Q: What does ωB97X-D3(BJ) give for the reactant complex of the gas-phase ligand exchange Ti(CH3CH(CH3)O)4 + SiH2Cl2 → Ti(CH3CH(CH3)O)3Cl + SiH2ClOCH(CH3)2 (singlet)?
A: The Ti–O distance (bond broken in the reaction) is 1.83 Å, the Mayer bond order for the titanium–oxygen bond that undergoes cleavage in the reaction is 0.81, the Si–Cl distance (bond broken in the reaction) is 2.05 Å, the Mayer bond order for the silicon–chlorine bond that undergoes cleavage in the reaction is 1.11, the Ti–Cl distance (bond formed in the reaction) is 4.41 Å and the Mayer bond order of the Ti–Cl bond formed in the reaction is 0.00.

Q: What does DFT-HSE06 give for interstitial O in a non-crystalline In-Ga-Zn mixed oxide (In:Ga:Zn = 3:1:2 by moles of metal) (at a site where it rests at charge 0 as a peroxide ion, with O bonded to Zn at 1.99 Å, In at 2.29 Å, In at 2.36 Å, and O bonded to In at 2.15 Å, In at 2.48 Å) (remark: a learned potential made the glass; not checked against measurements, and a related check on crystals missed; a single hole may be bound too weakly; one site in one model)?
A: The acceptor level (0/-1) below E_c is 0.57 eV, the double acceptor level (-1/-2) below E_c is 1.12 eV, the acceptor ionization energy (0/-1) is 1.64 eV and the double acceptor level (-1/-2) above E_v is 1.09 eV.

Task: estimate the HSE06-D3//r²SCAN+rVV10 result for F₂ on fluorinated TiO₂(101) (anatase) carrying 5.2 terminal F and 5.2 bridging F per square nanometre (coverage 0.86 per nm², reacted: split into 2 × F (on Ti), 1 F-F bond opened) (remark: not checked against measurements; other products may be lower).
Answer: adsorption energy of the reacted state relative to the gas-phase molecule (negative if exothermic) 0.48 eV

Q: What does DD-RSH-CAM give for Ru at the La position in rhombohedral perovskite lanthanum aluminate (remark: less sure for a partly filled d or f shell; r2SCAN misplaces the host's 4f levels; the host's gap may be too wide)?
A: The transition level (+3/+1) above E_v is 1.47 eV, the transition level (+3/+1) below E_c is 4.95 eV, the donor level (+1/0) above E_v is 2.14 eV, the donor ionization energy (+1/0) is 4.28 eV, the acceptor ionization energy (0/-1) is 3.36 eV and the acceptor level (0/-1) below E_c is 3.06 eV.

Task: estimate the r²SCAN+rVV10 result for a neutral As atom on N's site in H-covered AlN(0001) (H on three top atoms in four, 1.00 nm² cell) (remark: charges from the smooth valence density).
Answer: Bader charge of the As atom (in the sixth atomic layer) -2.22 e

Task: estimate the DFT-PBEsol result for the band of the O-H stretch of weakly hydrogen-bonded OH bonded to Si (the lower in wavenumber of 2 such; one mode per cell) at the reacting site after the step O-SiMe3* + [AlMe2(OiPr)]2 → O-Al2Me3(OiPr)2* + SiMe4 (earlier: SiMe3(NMe2) binds at O-H and loses NMe2 as HNMe2) on α-cristobalite SiO2(101) with 4.9 single silanols per nm² (1.6 nm² cell) (remark: not checked against measurements; the product may have lower forms).
Answer: infrared intensity I_⊥ (per cell, field perpendicular to the surface plane) 130 km/mol

Q: What does ωB97M-V/SMD//B3LYP-D4 give for the aqueous cleavage of the Si-C bond of Si(OH)3-C6H5 (a cluster model of a low-k film, as made or after a plasma) by F⁻ (3 further explicit waters, etchant at 1 mol/L, associative path) (remark: this method missed its lab check)?
A: The Δ‡G at 25 °C (greatest increase from the reactants or any preceding local minimum) is 135.9 kJ/mol, the log10 of the Eyring rate constant per bond (s⁻¹) at 25 °C and 1 M etchant is -11.0 and the decimal logarithm of the second-order Eyring rate coefficient per bond in dm³ mol⁻¹ s⁻¹ at 25 °C and infinite dilution is -11.0.

Q: What does r²SCAN-D4/SMD//B3LYP-D4 with no outer waters give for the aqueous conversion of [Zn(C6H18N4)(H2O)2]²⁺ (distorted octahedral, singlet, ligand bound by 4 amine N) to [Zn(C6H18N4)]²⁺ (tetrahedral, singlet, ligand bound by 4 amine N) (balanced by liquid water; ligand, in any protonation state: triethylenetetramine) (remark: not checked against measurements)?
A: The change in standard Gibbs free energy at 25 °C is 3.8 kJ/mol.

Q: What does PBEsol on r²SCAN geometries give for Be at the Ti position in TiSi (titanium monosilicide) (Pnma, orthorhombic) (remark: not checked against measurements)?
A: The solution energy of Be relative to bulk Be and bulk Ti is 3.37 eV.

Q: What does rev-vdW-DF2 with HSE06 band edges give for a Ta interstitial in AlAs₈Ga₇ (F-43m, cubic) (an ordered alloy, with the pure elements as reservoirs) (remark: a lower state may be missing; not checked against measurements)?
A: The midgap formation energy is 3.91 eV and the equilibrium charge state for a mid-gap Fermi level is 1 e.

Task: estimate the harmonic transition-state theory on r²SCAN+rVV10//rev-vdW-DF2 result for the reaction Ir(acac)(CO)2* → Ir(CH3C(O)CC(CH3)O)(CO)2* + H* on Ir(211) precovered with 7.7 NH per nm² (1.82 nm² cell, acac: acetylacetonate) (remark: the same calculation in rev-vdW-DF2 missed its lab check on clean surfaces' barriers; it may split as it lands; the barrier may be far too high, as the path may not begin at the reactant's lowest pose; may be too fast, as any rise to the separated fragments isn't counted).
Answer: log10 of the forward rate constant in s⁻¹ at 200 °C 7.9, log10 of the forward rate constant in s⁻¹ at 300 °C 9.0 and log10 of the forward rate constant in s⁻¹ at 400 °C 9.8

Task: estimate the r²SCAN molecular dynamics result for a primary knock-on tellurium atom in Sb₂Te₃ (antimony telluride) (tetradymite structure, bonded to 6 Sb, 140-atom cell at 0 K, at r2SCAN+rVV10's lattice, kicked about 3° off the line of one of its bonds, towards that neighbour, 3° from pointing at a bonded neighbour, 132° from the c axis, on a line that passes 0.2 Å from the Sb atom 3.2 Å ahead, one trajectory after a recoil of 9.09 eV).
Answer: E_pot(t = 79.18 fs) − E_pot(perfect crystal) 3.77 eV, E_pot(t = 118.41 fs) − E_pot(perfect crystal) 3.35 eV, E_pot(t = 176.56 fs) − E_pot(perfect crystal) 4.92 eV, E_pot(t = 266.56 fs) − E_pot(perfect crystal) 5.49 eV, E_pot(t = 394.06 fs) − E_pot(perfect crystal) 4.66 eV and E_pot(t = 589.06 fs) − E_pot(perfect crystal) 3.72 eV

Q: What does RPBE on r²SCAN+rVV10 geometries give for a shorted capacitor of polar (Pca21) Hf0.5Zr0.5O2 (001) between Ta-ended TaN(111) electrodes (8 cation planes thick, ordered alloy, rock-salt TaN strained to fit the film, abrupt single-domain model, polarization counted from cubic fluorite, with 1/2 O removed and 1/2 F added for each outermost cation at its top interface) (remark: not checked against measurements; an electrode reconstructed)?
A: The shift in the average of the top and bottom electron barriers on switching the polarization from down to up is -0.24 eV and the excess energy of the P↑ state over the P↓ state is -0.47 J m⁻².

Q: What does optB88-vdW//rev-vdW-DF2 give for the reaction CH2CNCH2* → CH2NCCH* + H* on Al/Cu-terminated η2-CuAl(001) (axes b < c < a) (remark: the same calculation in rev-vdW-DF2 missed its lab check)?
A: The intrinsic activation energy of the surface step, from the adsorbed reactant is 1.73 eV.

Q: What does binary-encounter-Bethe (BEB) theory on G0W0 levels//ωB97X-D3(BJ) give for gaseous SiH2ClBr (name: bromochlorosilane) (remark: not checked against measurements)?
A: The electron energy at the ionization cross section maximum is 64 eV.

Q: What does RPBE ΔSCF on r²SCAN+rVV10 geometries give for a surface Rh atom (bonded to 9 Rh, and to O of the adsorbate; 0.1 Å above the adsorbate-free surface's top heavy atom) beside reacted WOCl4 (split into Cl2OW (on Rh) and 2 × Cl (on Rh)) on adsorbate-free Rh(111) (coverage 1.01 per nm²) (remark: its lab check passed, but had no case like this; other products may be lower)?
A: The Rh 3d5/2 binding energy (referenced to the Fermi level, calibrated to one measured line) is 306.90 eV and the rhodium 3d5/2 core-electron binding energy shift (ΔCEBE) from the same level in the substrate is -0.32 eV.

Task: estimate the RPBE result for TiAl3 (I4/mmm) (D022 structure, in shear on (001) along [010], other stresses relaxed).
Answer: τ_true at shear strain γ = 1.4% 1.24 GPa, τ_true at shear strain γ = 3.5% 3.09 GPa, τ_true at shear strain γ = 7% 6.07 GPa, τ_true at shear strain γ = 10.5% 8.76 GPa, τ_true at shear strain γ = 14% 11.0 GPa and τ_true at shear strain γ = 17.5% 12.7 GPa

Task: estimate the DFT-r2SCAN result for a defect pair of interstitial O and Y at the La position in A-type lanthanum oxide (charge -2, on the O site with 4 La at 2.37 to 2.45 Å) (remark: such values missed their lab check).
Answer: initial-state O 1s core-level shift (CLS, binding-energy scale) from pristine bulk for one atom in the shell 4.4 Å from the defect center, higher in value of the shell's 2 site classes -0.12 eV, O 1s XPS binding energy shift from the pristine host (initial-state approximation, one atom 5.0 Å away from the defect center) -0.13 eV, O 1s XPS binding energy shift from the pristine host (initial-state approximation, one atom 5.1 Å away from the defect center) -0.13 eV and O 1s XPS binding energy shift from the pristine host (initial-state approximation, one atom 6.2 Å away from the defect center) -0.16 eV

Task: estimate the PBEsol + non-self-consistent spin-orbit coupling on rescaled r²SCAN geometries result for Al₃Hf (I4/mmm, tetragonal) (D022 structure) (remark: not checked against measurements).
Answer: bulk ballistic conductance per unit area along [1-1-1] at room temperature 0.480 ×10¹⁵ S/m²

Q: What does DFT-PBEsol give for Sr:ZrO₂, monoclinic P21/c, with Sr on 3.12% of cation sites, compensating V_O on 1.56% and uncompensated V_O on 3.12% of O sites (stress-free, one quasi-random Zr31SrO61 cell) (remark: not checked against measurements)?
A: The shortest axis of the pseudocubic unit cell is 5.126 Å, the intermediate pseudocubic lattice constant is 5.222 Å and the longest edge of the pseudocubic cell is 5.284 Å.

Task: estimate the result of a collision-limit estimate on r²SCAN-D4//PBE0-D3(BJ) for the gas-phase reaction Ni(PF3)3 → Ni(PF3)2 + PF3 (remark: not checked against measurements).
Answer: log10(k∞,max/s⁻¹) at 200 °C 0.0, log10(k∞,max/s⁻¹) at 300 °C 3.3 and log10(k∞,max/s⁻¹) at 400 °C 5.6

Task: estimate the DFT-HSE06 result for Mg on Si's site next to interstitial F in 4H-SiC (P63mc) (in its lowest form at each charge) (remark: the spin is unsure; not checked against measurements).
Answer: ε(+1/0) − E_VBM at ΔV/V = -1.5% (hydrostatic) 0.544 eV, ε(+1/0) − E_VBM at ΔV/V = +1.5% (hydrostatic) 0.536 eV, defect level E(+1/0) − E_v, (001) biaxial strain of -2% 0.531 eV, defect level E(+1/0) − E_v, (001) biaxial strain of +2% 0.397 eV, defect level E(+1/0) − E_v in the most stable orientation, uniaxially stressed along [100] to -1% strain 0.477 eV and defect level E(+1/0) − E_v in the most stable orientation, uniaxially stressed along [100] to +1% strain 0.477 eV

Task: estimate the DFT-HSE06 result for vacant O site in amorphous Ga–Zn oxide (Ga:Zn = 5:1) (Fermi level at the conduction band minimum, against ½O2) (remark: a learned potential made the glass; not checked against measurements).
Answer: formation energy standard deviation among defect sites, charge +2 0.57 eV

Q: What does ωB97M-V/C-PCM//B3LYP-D4 give for Si-Si oxidation in Si(OH)₃-Si(SiH₃)₂GeH₃ (SiGe model cluster) by H₂O₂(aq) (3 further explicit waters, etchant at 1 mol/L, multistep oxidation) (remark: this method missed its lab check)?
A: The ΔG_RC relative to isolated reactants (T = 25 °C) is 22.3 kJ/mol, the ΔG of the adduct intermediate with respect to the separate reactants at 25 °C is 71.0 kJ/mol, the Gibbs free energy change from the separate reactants to transition state 2 (Si–O bond formation, Si–Si and O–O bond rupture, H transfer) at 25 °C is 106.4 kJ/mol and the Gibbs free energy of the product complex relative to the separated reactants at 25 °C is -503.4 kJ/mol.

Task: estimate the DFT-HSE06 result for interstitial Ag near the interface of amorphous HfO2 on amorphous InGaZn4O7 (3.7 Å into the amorphous InGaZn4O7 from interface 2, bonded to 4 O at charge +5, bonded to 3 O + 3 Zn at charge +1) (remark: one site in one model; includes a wider rearrangement of the stack; involves a charge at which the stack's own anions bond to each other; the defect moves or rebonds away from this site; not converged with the cell's size; its depth differs with its charge).
Answer: U_eff = E(q+1) + E(q−1) − 2E(q) at q = +4 -0.08 eV

Task: estimate the RPBE on rescaled r²SCAN geometries result for interstitial F (Fᵢ) diffusion in HfC (hafnium carbide) (Fm-3m, cubic) (at rest F takes a site of C and pushes that atom out) (remark: not checked against measurements; reaching this path from the most stable site may cost more).
Answer: migration barrier for 3D diffusion without ZPE correction 2.77 eV and migration energy E_m for three-dimensional diffusion including r2SCAN ZPE 2.79 eV

Q: What does DFT-r2SCAN give for Ge on Al's site next to a vacancy of N in wurtzite AlN (P63mc) (net spin 1 μB at charge -1 and 0 μB at charge -2, in a metastable form at charge -2) (remark: one charge is never the lowest (negative U))?
A: The configuration coordinate displacement ΔQ for the -1/-2 transition is 3.07 amu^½ Å and the largest atomic displacement between the -1 and -2 charge states is 0.26 Å.

Q: What does DFT-r2SCAN give for a Zn atom (bonded to 4 O; 3.08 Å from the defect) at interstitial H (charge -1; as a hydroxyl; nearest metals Zn at 2.3 Å, Zn at 2.4 Å, Ga at 2.6 Å, Zn at 2.6 Å and In at 3.0 Å) in amorphous mixed oxide of indium, gallium and zinc in the atomic proportions 1:3:6 (remark: such values missed their lab check; a learned potential made the glass; metals trap two of the electrons, and in HSE06 such forms are almost never as stable as charge +1; includes a lasting rearrangement of the glass)?
A: The ⁶⁷Zn C_Q is 16.5 MHz and the η (EFG) is 0.88.

Task: estimate the ωB97M-V//ωB97X-D3(BJ) result for the post-reaction complex for the gas-phase ligand metathesis InHCl₂ + AlH₃ → InH₂Cl + AlH₂Cl (singlet) (remark: not checked against measurements).
Answer: enthalpy at 298 K with respect to the infinitely separated reactants -191.4 kJ/mol

Task: estimate the RPBE + harmonic transition-state theory on rescaled rev-vdW-DF2 geometries and vibrations result for near-surface H diffusion into the Al-terminated NiAl(100) slab (1.5 H atoms/nm², from its most stable site on the surface to that up to 2.15 Å deep, no tunneling) (remark: not checked against measurements).
Answer: log10 of the rate coefficient in 1/s at 200 °C -2.4, log10 of the rate coefficient in 1/s at 300 °C 0.2 and log10 of the rate coefficient in 1/s at 400 °C 2.1

Task: estimate the RPBE result for Ta diffusion along the (21-31) twin boundary in hcp Ru (remark: the same calculation in r2SCAN missed its lab check; may depend on the cell's width).
Answer: Ta interstitial(cy) migration barrier along [-12-1-3] 1.71 eV and migration barrier of the Ta interstitial or interstitialcy (in the plane, perpendicular to [-12-1-3]) 1.71 eV

Q: What does r²SCAN-D4//ωB97X-D3(BJ) give for the gas-phase oxidative addition Ru(Me-amd)2(CO) + CH3CH2I → Ru(Me-amd)2(C2H5)I(CO) (Me-amd: N,N'-dimethylacetamidinate) (remark: the same calculation in ωB97M-V missed its lab check on transition metals' reaction enthalpies; the path may end in a higher isomer of the product)?
A: The ΔH of reaction at 298 K is -68.2 kJ/mol.